Simulation summary

- lead tetragermanate (PbGe4O9) [C2, No. 5], uniaxial [100] strain of +3.6%: PET-MAD-S 1.6 (machine-learned potential) E(ε) − E(0) 6.502 meV per atom, tension-positive uniaxial stress 4.518 GPa
- indium bismuthide (InBi) [P4/nmm, No. 129], (110) in-plane biaxial strain of +2.4%, no out-of-plane cell relaxation: PET-MAD-S 1.6 (machine-learned potential) (remark: doubtful: it relaxed to a cell whose proportions differ from the given one's by over 8%) E(ε) − E(0) 5.450 meV per atom, average of the two in-plane principal stresses (tension taken as positive) 1.089 GPa
- Al8N2P4SbAs [Fmm2, No. 42], +4.5% strain along the [001] axis, no transverse cell relaxation: r2SCAN (remark: doubtful) E(ε) − E(0) 14.28 meV per atom
- Ni2PdPtSiGe3 [Pm, No. 6], uniaxial [001] strain of -1.6%: SevenNet-l3i5 (machine-learned potential) E(ε) − E(0) 0.503 meV per atom, tension-positive uniaxial stress -0.668 GPa
- magnesium metasilicate (MgSiO3) [P21/c, No. 14], (100) biaxial strain, ε = +1%: PBEsol E(ε) − E(0) 1.129 meV per atom, average of the two in-plane principal stresses (tension taken as positive) 1.670 GPa
- ZnMg4SeTe4 [Cm, No. 8], (001) biaxial strain, ε = +0.75%: SevenNet-l3i5+D3(BJ) (machine-learned potential) E(ε) − E(0) 0.544 meV per atom, average of the two in-plane principal stresses (tension taken as positive) 0.378 GPa
- Mg2GeSe4 [Fd-3m, No. 227], (001) in-plane biaxial strain of +1.5%, no out-of-plane cell relaxation: r2SCAN E(ε) − E(0) 4.173 meV per atom, average of the two in-plane principal stresses (tension taken as positive) 1.930 GPa
- Ru3AlCo3 [R3m], -3.6% uniaxial strain along [0001], other dimensions held: r2SCAN (remark: not the ground state; doubtful) E(ε) − E(0) 22.43 meV per atom, tension-positive uniaxial stress -15.39 GPa
- PdPt5Ta4 [P4/mmm, No. 123], uniaxial [100] strain of +3%: r2SCAN+rVV10 (remark: doubtful) E(ε) − E(0) 12.79 meV per atom
- sodium lanthanum titanate (NaLaTi2O6) [P4/mmm, No. 123], (100) biaxial strain, ε = -2%: PBEsol E(ε) − E(0) 12.88 meV per atom, average of the two in-plane principal stresses (tension taken as positive) -8.981 GPa
- Zn4TeSSe2 [Cm, No. 8], uniaxial [010] strain of -1.2%: Stillinger-Weber (force field) E(ε) − E(0) 1.196 meV per atom, tension-positive uniaxial stress -1.357 GPa
- Co2Pd3Fe [Pmm2], -1.5% uniaxial strain along [001]: EAM (force field) E(ε) − E(0) 1.369 meV per atom, tension-positive uniaxial stress -2.276 GPa